Calculated properties

PET-OMat-S (machine-learned potential) gives cubic ordered Sn0.125Si0.875 in P-43m, No. 215 (+1.5% strain along the [110] axis, no transverse cell relaxation) an energy relative to the unstrained cell of 2.177 meV/atom and a uniaxial stress, positive in tension of 2.147 GPa.
CHGNet 0.3.0 (machine-learned potential) gives monoclinic Si6C5Ge in Cm, No. 8 (uniaxial [001] strain of +0.8%) an energy relative to the unstrained cell of 0.349 meV/atom and a uniaxial stress, positive in tension of 1.147 GPa.
GFN1-xTB (tight binding) gives trigonal Ga5InAs5Sb in P3m1, No. 156 (+2.4% biaxial strain in (0001), no Poisson relaxation) an energy relative to the unstrained cell of 11.58 meV/atom and a mean in-plane stress, positive in tension of 2.909 GPa.
AM05 gives wurtzite InSb (under biaxial strain of +1% in the (0001) plane) an energy relative to the unstrained cell of 1.986 meV/atom and a mean in-plane stress, positive in tension of 0.870 GPa.
PBE+D3(BJ) predicts that monoclinic AlGa2LuO6 in Cm, No. 8 (under biaxial strain of +3% in the (001) plane) has an energy relative to the unstrained cell of 18.05 meV/atom and a mean in-plane stress, positive in tension of 7.845 GPa.
LAK gives cubic CdCu in Pm-3m, No. 221 (under biaxial strain of +1% in the (001) plane) (remark: doubtful) an energy relative to the unstrained cell of 1.425 meV/atom.
MACE-MPA-0 (machine-learned potential) predicts that tetragonal Ru2WTi in P4/mmm, No. 123 (under biaxial strain of -1.5% in the (001) plane) has an energy relative to the unstrained cell of 8.428 meV/atom and a mean in-plane stress, positive in tension of -6.354 GPa.
PET-OMat-S (machine-learned potential) gives hexagonal InCu2Ag3 in P-6m2, No. 187 (+3% biaxial strain in (0001), no Poisson relaxation) an energy relative to the unstrained cell of 15.68 meV/atom and a mean in-plane stress, positive in tension of 4.458 GPa.
PET-OMAD-S (machine-learned potential) gives trigonal AlMo2Zr3N6 in P3m1, No. 156 (uniaxial [0001] strain of +3%) an energy relative to the unstrained cell of 14.12 meV/atom and a uniaxial stress, positive in tension of 14.82 GPa.
DFT (LDA) gives monoclinic ordered Sn0.25Ge0.75Se0.5Te0.5 in Pm, No. 6 (-3% biaxial strain in (001), no Poisson relaxation) an energy relative to the unstrained cell of 19.80 meV/atom and a mean in-plane stress, positive in tension of -4.449 GPa.
SevenNet-l3i5 (machine-learned potential) gives monoclinic Al6Ni5Pd in C2/m, No. 12 (under biaxial strain of -0.75% in the (010) plane) an energy relative to the unstrained cell of 0.324 meV/atom and a mean in-plane stress, positive in tension of -0.534 GPa.
DFT-r2SCAN predicts that marcasite-type FeSe2 in Pnnm, No. 58 (under biaxial strain of +2% in the (010) plane) has an energy relative to the unstrained cell of 12.10 meV/atom and a mean in-plane stress, positive in tension of 5.749 GPa.
rigid-ion Morse (force field) gives Mg3ZnO4 in Cmmm (+0.5% uniaxial strain along [100]) an energy relative to the unstrained cell of 0.190 meV/atom and a uniaxial stress, positive in tension of 1.288 GPa.
DFT-PBEsol predicts that ZrO2 in P42/nmc (+3% uniaxial strain along [001]) has an energy relative to the unstrained cell of 7.878 meV/atom and a uniaxial stress, positive in tension of 7.607 GPa.
PET-MAD-S 1.6 (machine-learned potential) predicts that monoclinic In2ScYN4 in Cm, No. 8 (under biaxial strain of +2% in the (100) plane) has an energy relative to the unstrained cell of 11.96 meV/atom and a mean in-plane stress, positive in tension of 7.215 GPa.
DFT (LDA) predicts that rhombohedral ordered PbS0.75Se0.25 in R-3m, No. 166 (uniaxial [0001] strain of -2.4%) has an energy relative to the unstrained cell of 2.403 meV/atom and a uniaxial stress, positive in tension of -1.299 GPa.
DFT-PBE predicts that inverse spinel SnMg2O4 in Imma, No. 74 (applied [010]–[001] shear of +3%) has an energy relative to the unstrained cell of 3.176 meV/atom and a shear stress of 2.842 GPa.
CHGNet 0.3.0 (machine-learned potential) gives monoclinic Ti6CN5 in P2/m, No. 10 (under biaxial strain of +1.6% in the (001) plane) an energy relative to the unstrained cell of 4.495 meV/atom and a mean in-plane stress, positive in tension of 4.703 GPa.
rev-vdW-DF2 gives trigonal MoSeS in P-3m1, No. 164 (uniaxial [11-20] strain of -1.5%) an energy relative to the unstrained cell of 2.750 meV/atom and a uniaxial stress, positive in tension of -2.986 GPa.
DFT (LDA) predicts that zincblende AlP in F-43m, No. 216 (under biaxial strain of +2.4% in the (110) plane) has an energy relative to the unstrained cell of 12.64 meV/atom and a mean in-plane stress, positive in tension of 4.176 GPa.
PET-MAD-S 1.6 (machine-learned potential) predicts that monoclinic ordered Cd0.25Zn0.75S0.875Se0.125 in Cm, No. 8 (+1.5% biaxial strain in (010), no Poisson relaxation) has an energy relative to the unstrained cell of 4.714 meV/atom and a mean in-plane stress, positive in tension of 2.277 GPa.
PET-OMAD-S (machine-learned potential) predicts that orthorhombic AlGaMgO4 in Imma, No. 74 (-2.4% strain along the [100] axis, no transverse cell relaxation) has an energy relative to the unstrained cell of 5.866 meV/atom and a uniaxial stress, positive in tension of -8.116 GPa.
PET-OMat-S (machine-learned potential) predicts that cubic Zn2Ta in Fd-3m, No. 227 (uniaxial [111] strain of -1%) has an energy relative to the unstrained cell of 0.989 meV/atom and a uniaxial stress, positive in tension of -2.149 GPa.
PBE+D3(BJ) predicts that trigonal Te (uniaxial [1-100] strain of -4.5%) has an energy relative to the unstrained cell of 6.948 meV/atom and a uniaxial stress, positive in tension of -1.541 GPa.
MACE-MPA-0 (machine-learned potential) gives LaScB2O6 in R-3 (+1.5% uniaxial strain along [11-20], other dimensions held) an energy relative to the unstrained cell of 1.969 meV/atom and a uniaxial stress, positive in tension of 3.486 GPa.
DFT-PBEsol predicts that orthorhombic ordered PbGe0.5Si0.5O4 in Cmm2, No. 35 (under biaxial strain of +0.5% in the (010) plane) has an energy relative to the unstrained cell of 0.865 meV/atom and a mean in-plane stress, positive in tension of 2.387 GPa.
PET-OMAD-S (machine-learned potential) predicts that a sheet of ZrPtS2Se2 (+4.5% uniaxial strain along a shortest lattice vector, other dimensions held) has an energy relative to the unstrained cell of 16.05 meV/atom and a uniaxial stress, positive in tension of 3.169 N/m.
PET-OMAD-S (machine-learned potential) gives IrO2 in P42/mnm (+2% uniaxial strain along [001]) an energy relative to the unstrained cell of 6.652 meV/atom and a uniaxial stress, positive in tension of 9.984 GPa.
DFT-r2SCAN gives orthorhombic ordered Al0.125In0.125Ga0.75Sb0.75As0.25 in Imm2, No. 44 (uniaxial [010] strain of -2.4%) an energy relative to the unstrained cell of 4.369 meV/atom and a uniaxial stress, positive in tension of -2.145 GPa.
MACE-MPA-0 (machine-learned potential) predicts that orthorhombic Sn2NiCo in Pmm2, No. 25 (uniaxial [100] strain of -1.2%) (remark: doubtful: it relaxed to a cell whose proportions differ from the given one's by over 8%) has an energy relative to the unstrained cell of 0.167 meV/atom and a uniaxial stress, positive in tension of -0.264 GPa.
PET-OMat-S (machine-learned potential) predicts that trigonal Hg6SeTe5 in P3m1, No. 156 (applied [1-100]–[0001] shear of +1.2%) has an energy relative to the unstrained cell of 0.192 meV/atom and a shear stress of 0.148 GPa.
MACE-MPA-0 (machine-learned potential) predicts that MgZn5O6 in Cm (-3% uniaxial strain along [100], other dimensions held) has an energy relative to the unstrained cell of 6.491 meV/atom and a uniaxial stress, positive in tension of -5.672 GPa.